Computed values

We ran LAK on r2SCAN geometries on a Zn atom (bonded to 4 O; 3.48 Å from the defect) at an O vacancy (charge +2; the missing O was bonded to 1 Ga and 2 Zn; nearest metals Zn at 1.8 Å, Zn at 1.8 Å, Ga at 2.9 Å, Zn at 3.1 Å and Zn at 3.5 Å) in a-Ga-Zn-O (cation ratio Ga:Zn = 1:5) (remark: such values missed their lab check; a learned potential made the glass) and found that its ⁶⁷Zn quadrupolar coupling constant C_Q is 20.0 MHz.